zinc-blende ZnSe (space group F4̄3m, cubic), Al_{Zn}–Li_{Zn} pair, charge 0, atom: Se with 1 Al at 2.37 Å, 2 Zn at 2.46 Å and 1 Li at 2.51 Å, 2.4 Å from the defect
functional: HSE06 ΔSCF on r²SCAN geometries
remark: such values missed their lab check, which had only other elements
core-level Se 3d binding-energy shift (relative to the perfect crystal): 0.06 eV